First-principles data

ordered In0.6Ga0.4Te (I4/mmm, #139), (100) surface, 8.6 Å thick / PBEsol (remark: doubtful) / mean density of states in a window of roughly ±0.2 eV centred on E_F 0.384 states/eV per atom
CaAg2ZnF8 (C2/m), (010) surface, 10.3 Å film / r2SCAN+SOC / computed band-gap energy 0.00 eV
Nb6FeSn2 (P31m), neutral Sn-on-Nb antisite (14-fold site), 27-atom cell / HSEsol / mean density of states in a window of roughly ±0.4 eV centred on E_F 0.508 states/eV per atom
D022 TaAl3 (I4/mmm), Pb substituting for Al (site 1 of 2), 1 in 27 / optB88-vdW / mean density of states in a window of roughly ±0.4 eV centred on E_F 0.226 states/eV per atom
TiBi2 (Fddd, #70), (100) surface, 8.6 Å thick / rev-vdW-DF2 / WF 4.32 eV
LiBi3O4At2 (Amm2), (110) surface, 5.9 Å film / HSE06 / specific surface energy 0.41 J/m²
LaPd2Al4Si (P4/nmm, #129), neutral Pd vacancy (V(Pd)) (8-fold site), pure-element reservoirs, 32-atom supercell / PBEsol / E_f 3.06 eV
Nb3Te4 (P6_3/m, #176), substitutional Na on the Nb site (Na(Nb)), 1 in every 18 substituted / TM / mean density of states in a window of roughly ±0.4 eV centred on E_F 0.437 states/eV per atom
BaPtP2 (P2/m), neutral P vacancy, 32-atom cell / PBEsol / mean density of states in a window of roughly ±0.4 eV centred on E_F 0.203 states/eV per atom
LiP (P21/c), (010) surface, 4.9 Å film / r2SCAN+rVV10 / ionization energy 4.26 eV
La2Pd3ZnSn4 (C222, #21), substitutional Ge on the Sn site (Ge(Sn)) (site 1 of 3), 1 in every 12 substituted / SG4 / energy of substitution 0.12 eV
Ba2Mg3Al (R-3m, #166) / WC / mean density of states in a window of roughly ±0.4 eV centred on E_F 0.823 states/eV per atom
Hf2Co2Pt2ZnAl (P-4m2, #115), substitutional Li on the Zn site (Li(Zn)), 1 in every 4 substituted / r2SCAN / mean density of states in a window of roughly ±0.4 eV centred on E_F 0.250 states/eV per atom / spin polarization ratio near the Fermi energy 86.26 % / total spin magnetic moment of the cell 11 Bohr magnetons / largest atomic spin magnetic moment 1.497 Bohr magnetons
Mg2SiO4 (dimagnesium silicate) (Cmc2_1, #36), substitutional Co on the Mg site (Co(Mg)) (6-fold site), 5% Co doping / HSE06 / computed max. energy gap near E_F 4.733 eV / computed E_LUMO − E_HOMO 4.733 eV / total spin magnetic moment of the cell 3 Bohr magnetons / largest atomic spin magnetic moment 2.638 Bohr magnetons; vs observed: undoped Mg2SiO4 (forsterite, Pnma): band gap = 7.8 eV
In2Al2SeS3 (Cm) / r2SCAN / heat of formation -0.92 eV per atom
ordered InP0.25Sb0.75 (R3m, #160), (11-20) surface, 6.7 Å thick / HSE06 / ionization energy 5.09 eV
CsRbCdSnTe4 (I222, #23) / LDA / effective mass of electrons 0.37 m₀
PdAg4Zn5 (P4/mmm, #123) / r2SCAN / heat of formation -0.14 eV per atom
HfSiO4 (I41/amd), (110) surface, 9.3 Å film / PBEsol / ionization energy 7.91 eV
Ca2Hf3O8 (C2/m, #12), (100) surface, 5.2 Å thick / HSE06 / EA 0.68 eV
ordered Zr0.5Ti0.5Fe (P4/mmm, #123), (110) surface, 6.4 Å thick / r2SCAN (remark: doubtful) / WF 4.25 eV
Ba2CoZnN (P4/mmm), Ga substituting for Co, 1 in 6 / r2SCAN / mean density of states in a window of roughly ±0.4 eV centred on E_F 0.604 states/eV per atom
Cs4MgAs2 (R-3m) / r2SCAN+D3(BJ) (remark: doubtful: it includes the strain energy of another functional's geometry) / heat of formation -0.55 eV per atom
PtAg8 (I4/mmm, #139), (001) surface, 8.0 Å thick / SOGGA / WF 4.42 eV
Hf2Zr4GaSb2 (Amm2, #38) / BEEF-vdW / computed band-gap energy 0.00 eV
ZrMo2O8 (zirconium(IV) molybdate) (C2/m, #12), substitutional Sc on the Zr site (Sc(Zr)), 1 in every 4 substituted / r2SCAN+rVV10 / mean dopant-site bond length (CN = 6) 2.080 angstrom
ZnTe (zinc telluride) (R-3m, #166), neutral Te vacancy (V(Te)), tellurium-rich, 28 atoms/cell / LDA (remark: doubtful: it includes the strain energy of another functional's geometry) / E_f 2.25 eV
ordered Cu2GeTe1.5Se1.5 (P1, #1) / HLE16 / lowest photon energy hν with α ≥ 10 μm⁻¹ 1.045 eV / spectral reflectance at 589 nm 31.53 % / 589 nm refractive index 2.935 / 589 nm extinction coefficient 1.289 / 193 nm refractive index 1.928 / 193 nm extinction coefficient 1.524
Sc5AlN6 (Cmmm, #65) / r2SCAN50 / computed max. energy gap near E_F 4.003 eV / computed E_LUMO − E_HOMO 4.003 eV
NaTiS2, (11-20) film, about 10 Å thick, with Li for the outermost Na / LDA (remark: doubtful) / WF 4.47 eV
Ta5Cu4Ge4 (P-1, #2), substitutional Nb on the Ta site (Nb(Ta)) (11-fold site), 1 in every 10 substituted / PBEsol / mean density of states in a window of roughly ±0.4 eV centred on E_F 0.305 states/eV per atom
LiVO2 (I41/amd), neutral O vacancy, 32-atom cell, from the pure elements / r2SCAN / E_f 5.77 eV